formula & space group & system & method & remark & E_form [eV] \\
\hline
monoclinic AgInSeO5 & C2/c & neutral vacancy on the oxygen sublattice (3-fold site), 32-atom cell, from the pure elements & r2SCAN & - & 2.8 \\
cubic Y-Rh-Zn compound YRhZn4 & F-43m & neutral vacancy on the rhodium sublattice, 24-atom cell, from the pure elements & PET-MAD-S 1.6 (machine-learned potential) & - & 2.6 \\
triclinic titanium niobium tantalum carbide TiNb4TaC6 & P1 & neutral vacancy on the carbon sublattice (next to 4 Nb and 2 Ti), 36-atom cell, from the pure elements & HSE06 & doubtful: it includes the strain energy of another functional's geometry & 0.2 \\
tetragonal Sr6CSeCl6 & P4/mmm & neutral vacancy on the chlorine sublattice (site 1 of 3), 28-atom cell, from the pure elements & r2SCAN & - & 4.8 \\
monoclinic Rb4AuICl2 & P2/m & neutral vacancy on the iodine sublattice, 32-atom cell, from the pure elements & PET-OMat-S+D3(BJ) (machine-learned potential) & - & 3.6 \\
trigonal ordered Ta1.75Nb0.25N & P3m1 & neutral tantalum self-interstitial, 48-atom cell, from the pure elements & BEEF-vdW & doubtful: it includes the strain energy of another functional's geometry & 9.8 \\
monoclinic Hf4Zr4C7N & Cm & neutral vacancy on the hafnium sublattice (site 3 of 4), 48-atom cell, from the pure elements & PET-OMat-S (machine-learned potential) & - & 9.0 \\
cubic rubidium vanadium nitride RbVN2 & Fd-3m & neutral vacancy on the vanadium sublattice, 32-atom cell, from the pure elements & PET-OMat-S+D3(BJ) (machine-learned potential) & - & 10.8 \\
NbRu5NiAl5 & I-4m2 & neutral N interstitial, 24-atom cell, from the pure elements & GAM & doubtful: it includes the strain energy of another functional's geometry & 3.0 \\
tetragonal Mn-Au-Al compound MnAu4Al2 & I4/mmm & neutral vacancy on the aluminum sublattice, 28-atom cell, from the pure elements & r2SCAN & doubtful: it includes the strain energy of another functional's geometry & 1.2 \\
cubic rubidium sodium thallium fluoride Rb2NaTlF6 & Fm-3m & neutral thallium antisite on the rubidium site, 40-atom cell, from the pure elements & PBEsol & - & 2.3 \\
orthorhombic zirconium gold carbide Zr3AuC & Cmcm & neutral vacancy on the zirconium sublattice (15-fold site), 30-atom cell, from the pure elements & r²SCAN+SOC & doubtful: it includes the strain energy of another functional's geometry & 4.4 \\
Hf2NbTe6 & - & neutral Te vacancy (next to 3 Hf) in a sheet, 27-atom cell, from the pure elements & PBEsol & - & 2.3 \\
hexagonal Mg-Hf-Pd compound MgHfPd2 & P6_3/mmc & neutral palladium antisite on the magnesium site, 32-atom cell, from the pure elements & optB86b-vdW & doubtful: it includes the strain energy of another functional's geometry & 0.1 \\
TiSi2C3 & Cm & neutral C vacancy (site 2 of 6), 48-atom cell, from the pure elements & r2SCAN & - & 2.9 \\
monoclinic hafnium ruthenium silicide Hf2RuSi2 & C2/m & neutral vacancy on the hafnium sublattice (16-fold site), 30-atom cell, from the pure elements & PBEsol & - & 4.0 \\
Sr4Zn3Ge & Pmm2 & neutral Zn interstitial, 32-atom cell, from the pure elements & HSE06 & doubtful: it includes the strain energy of another functional's geometry & 0.6 \\
hexagonal Ti4AlSiC2 & P-6m2 & neutral carbon self-interstitial, 32-atom cell, from the pure elements & WC & doubtful: it includes the strain energy of another functional's geometry & 1.1 \\
rhombohedral barium ruthenium aluminum oxide Ba2RuAlO6 & R-3m & neutral vacancy on the aluminum sublattice (site 2 of 2), 40-atom cell, from the pure elements & MS0 & not the ground state; doubtful: it includes the strain energy of another functional's geometry & 8.5 \\
monoclinic Y4SiSeS2 & P2/m & neutral vacancy on the sulfur sublattice (site 1 of 2), 32-atom cell, from the pure elements & rev-vdW-DF2 & doubtful: it includes the strain energy of another functional's geometry & 4.9 \\
rhombohedral ordered GaP0.625As0.375 & R3m & neutral arsenic antisite on the gallium site (site 2 of 8), 48-atom cell, from the pure elements & PBEsol & - & 2.3 \\
La3YIn4 & P4/mmm & neutral In-on-La antisite (8-fold site), 32-atom cell, from the pure elements & PBEsol & - & 0.8 \\
MnN4H8Cl2 & C2/m & neutral Cl vacancy, 45-atom cell, from the pure elements & LDA & doubtful: it includes the strain energy of another functional's geometry & 4.2 \\
hafnium indium carbide MAX phase & - & neutral vacancy on the carbon sublattice, 32-atom cell, from the pure elements & PBEsol & - & 3.5 \\
monoclinic calcium iridium boride Ca3Ir2B & C2/c & neutral vacancy on the boron sublattice, 24-atom cell, from the pure elements & PET-OMAD-S (machine-learned potential) & - & 1.3 \\
orthorhombic Hf-Fe-Ga compound HfFe6Ga6 & Immm & neutral hafnium antisite on the gallium site (site 1 of 3), 26-atom cell, from the pure elements & PBEsol & - & -0.3 \\
ZrPdTe4 & P-3m1 & neutral Pd vacancy, 24-atom cell, from the pure elements & OFR2 & doubtful: it includes the strain energy of another functional's geometry & 2.4 \\
tetragonal Mg-Ir-Ga compound Mg2Ir2Ga & P4/mbm & neutral gallium antisite on the magnesium site, 40-atom cell, from the pure elements & PBEsol & - & 0.4 \\
tetragonal calcium aluminum oxide Ca2AlO4 & I4/mmm & neutral vacancy on the oxygen sublattice (next to 2 Al), 35-atom cell, from the pure elements & PBEsol & - & -0.2 \\
hexagonal tantalum chromium aluminum carbide Ta6CrAlC4 & P-6m2 & neutral aluminum antisite on the tantalum site (site 1 of 3), 48-atom cell, from the pure elements & PET-OMat-S (machine-learned potential) & - & 2.0 \\
tetragonal Pt-In-Bi compound Pt9In2Bi & P4/mmm & neutral vacancy on the platinum sublattice (site 2 of 4), 24-atom cell, from the pure elements & mBEEF & doubtful: it includes the strain energy of another functional's geometry & 0.8 \\
monoclinic ordered SnS0.2Te0.8 & C2/m & neutral oxygen interstitial defect, 30-atom cell, from the pure elements & SevenNet-0 (machine-learned potential) & - & -1.4 \\